DFT results

[transition-state theory on ωB97M-V//r²SCAN+rVV10] H-terminated Ge(111), reaction GeH2(g) + H* → GeH3* (insertion in a surface bond) at a surface Ge atom, surface cell area 1.25 nm² (remark: not checked against measurements; a barrierless path may exist): log k (base 10, s⁻¹) referenced to the adsorbed state, T = 300 °C = 11.8, log k (base 10, s⁻¹) referenced to the adsorbed state, T = 400 °C = 12.0, log k (base 10, s⁻¹) referenced to the adsorbed state, T = 500 °C = 12.1
[transition-state theory on ωB97M-V//r²SCAN+rVV10 with a CCSD(T) cluster correction] otherwise H-covered Si(001)-2×1, reaction H2O(g) → OH* + H* (dissociative adsorption) at the two atoms of one dimer (bare Ge and bare Ge), 2.36 nm² cell (remark: r2SCAN+rVV10 missed its lab check on barriers): log k (base 10, s⁻¹) referenced to the adsorbed state, T = 800 °C = 8.8, log k (base 10, s⁻¹) referenced to the adsorbed state, T = 1000 °C = 9.3
[transition-state theory on HSE06-D3(BJ)//r²SCAN+rVV10 with a CCSD(T) cluster correction] Si(110), with one H on each top Si atom, etch step (*Si)(*SiH)2Si(OH) + H2O(g) + H2O(g) → (*Si)(*SiH)Si(OH)2 + *SiH2 + H2O(g) (H2O breaking the Si-Si chain bond, with a second H2O as the proton's relay), 1.25 nm² cell (remark: r2SCAN+rVV10 missed its lab check on barriers; a lower path may exist): decadic logarithm of the barrier-crossing rate constant in s⁻¹ from the adsorbed state at 25 °C = -31.7, decadic logarithm of the barrier-crossing rate constant in s⁻¹ from the adsorbed state at 250 °C = -13.4, decadic logarithm of the barrier-crossing rate constant in s⁻¹ from the adsorbed state at 600 °C = -3.8
[transition-state theory on r²SCAN+rVV10] α-cristobalite SiO2(101) terminated by 4.9 non-geminal single silanol groups per nm², reaction OH* + MeSO3H → O3SMe* + H2O (surface group's replacement), surface cell area 1.63 nm² (remark: not checked against measurements): log k (base 10, s⁻¹) referenced to the adsorbed state, T = 400 °C = 5.2
[transition-state theory on ωB97M-V//r²SCAN+rVV10] AlN(10-10) surface terminated by one NH2 per top-layer Al and one H per top-layer N, reaction N-H* + MgCp2 → N-Mg(C5H5)* + CpH (first ligand exchange), surface cell area 0.93 nm² (remark: r2SCAN+rVV10 missed its lab check on barriers; a higher saddle may lie on the way; the products lie above the transition state): log k (base 10, s⁻¹) referenced to the adsorbed state, T = 100 °C = -1.1, log k (base 10, s⁻¹) referenced to the adsorbed state, T = 200 °C = 1.9, log k (base 10, s⁻¹) referenced to the adsorbed state, T = 300 °C = 3.8, log k (base 10, s⁻¹) referenced to the adsorbed state, T = 400 °C = 5.2
[transition-state theory on r²SCAN+rVV10] β-ZrF4(100) slab, ligand transfer F* + AlCl(CH3)2 → CH3* + AlFCl(CH3), which hands CH3 to a top Zr atom (originally bonded to 6 F), surface unit cell of 1.54 nm² (remark: this method missed its lab check on barriers; a higher saddle may lie on the way; the barrier may be largely the molecule's release from another site; the products lie above the transition state): common logarithm of the elementary-step rate constant in s⁻¹ at 150 °C, referenced to the adsorbed state = 1.8, common logarithm of the elementary-step rate constant in s⁻¹ at 250 °C, referenced to the adsorbed state = 3.8, common logarithm of the elementary-step rate constant in s⁻¹ at 350 °C, referenced to the adsorbed state = 5.1
[transition-state theory on RPBE//r²SCAN+rVV10] otherwise clean Ge(001)-2×1 having one As atom as dimer partner of the first atom, reaction H* + H* → H2(g) (recombinative desorption) at neighbouring atoms of two dimers in one row (Ge-H and Ge-H), surface cell area 2.56 nm² (remark: r2SCAN+rVV10 missed its lab check on barriers): base-10 logarithm of the barrier-crossing rate constant in s⁻¹ at 300 °C = 1.7, base-10 logarithm of the barrier-crossing rate constant in s⁻¹ at 400 °C = 3.5, base-10 logarithm of the barrier-crossing rate constant in s⁻¹ at 500 °C = 4.7
[transition-state theory on r²SCAN+rVV10] otherwise bare Si(001)-2×1 surface with a full top layer of Ge atoms, reaction S (adatom) + Ge (top layer) → S (top layer) + Ge (adatom) (an adatom's exchange into the top layer), surface cell area 2.36 nm² (remark: not checked against measurements; a spin crossing wasn't calculated; its electronic state is in doubt): base-10 logarithm of the barrier-crossing rate constant in s⁻¹ at 400 °C = 5.3, base-10 logarithm of the barrier-crossing rate constant in s⁻¹ at 600 °C = 7.1, base-10 logarithm of the barrier-crossing rate constant in s⁻¹ at 800 °C = 8.2, base-10 logarithm of the barrier-crossing rate constant in s⁻¹ at 1000 °C = 9.0
[transition-state theory on RPBE//r²SCAN+rVV10] bare Ru(0001), reaction Cl* + SiH3* → SiH3Cl (ligand's removal by a reducing agent's fragment; following SiH3Cl → SiH3* + Cl*; the grafted Si is bonded to three Ru of the surface), 1.01 nm² cell (remark: not checked against measurements; other bonds change too; the products lie above the transition state): log10 of the rate constant in s⁻¹ from the start of the path at 100 °C = 3.7, log10 of the rate constant in s⁻¹ from the start of the path at 200 °C = 5.7, log10 of the rate constant in s⁻¹ from the start of the path at 300 °C = 7.0, log10 of the rate constant in s⁻¹ from the start of the path at 400 °C = 8.0
[transition-state theory on rev-vdW-DF2//r²SCAN+rVV10] clean InN(10-10), reaction Si (adatom) + In (top layer) → Si (top layer) + In (adatom) (an adatom's exchange into the top layer), 1.61 nm² cell (remark: not checked against measurements; a carrier lies partly on the slab's underside; its electronic state is in doubt): log10 of the rate constant in s⁻¹ from an intermediate at 400 °C = 5.7, log10 of the rate constant in s⁻¹ from an intermediate at 550 °C = 6.9, log10 of the rate constant in s⁻¹ from an intermediate at 700 °C = 7.7
[transition-state theory on rev-vdW-DF2//r²SCAN+rVV10] Re(0001) with 1.0 F per nm² on its terrace, etch step *ReF4 + *F → ReF5(g) (the Re is an adatom, and takes F from the terrace), 1.05 nm² cell (remark: not checked against measurements; a higher saddle may lie on the way; the products lie above the transition state): log10 of the first-order rate constant k (s⁻¹) for crossing the barrier at 25 °C = 0.6, log10 of the first-order rate constant k (s⁻¹) for crossing the barrier at 250 °C = 5.7, log10 of the first-order rate constant k (s⁻¹) for crossing the barrier at 600 °C = 8.4
[transition-state theory on r²SCAN+rVV10] otherwise clean GaN(10-10) under −3.0% in-plane strain, reaction H* + H* → H2(g) (recombinative desorption) at two bonded surface atoms (Ga-H and N-H), surface cell area 1.24 nm² (remark: this method missed its lab check on barriers): base-10 logarithm of the barrier-crossing rate constant in s⁻¹ at 700 °C = 0.7, base-10 logarithm of the barrier-crossing rate constant in s⁻¹ at 900 °C = 2.9, base-10 logarithm of the barrier-crossing rate constant in s⁻¹ at 1100 °C = 4.5